The etch step (*Si)3SiH + H2(g) → (*Si)2SiH2 + *SiH (H2 breaking the Si-Si back bond) on Si(111) covered by 1 ML H (one per top Si atom) (periodic surface cell, 1.15 nm² in area) was studied in HSE06-D3(BJ)//r²SCAN+rVV10 (remark: not checked against measurements), where its adsorption energy before reaction (negative if bound) equals -0.04 eV and its E(product) − E(separated reactants) equals 0.81 eV.

Within RPBE//r²SCAN+rVV10, the reaction O-H* + Si2Cl6 → O-SiCl3* + SiHCl3 (first ligand exchange; SiCl3 = trichlorosilyl) on α-cristobalite SiO2(101) at a hydroxyl coverage of 4.9 nm⁻² (one OH per silanol Si) (simulation box cross-sectional area: 1.63 nm2) (remark: not checked against measurements) is found to have a reactant adsorption energy (negative if bound) of 0.50 eV, an overall reaction energy ΔE (isolated reactants → isolated products) of -0.92 eV, a ΔE_rxn (separated reactants → separated products, best site found) of -0.93 eV, a pre-desorption reaction energy E_rxn (vs. separated reactants) of -0.66 eV and an energy required to desorb the gaseous product of -0.26 eV.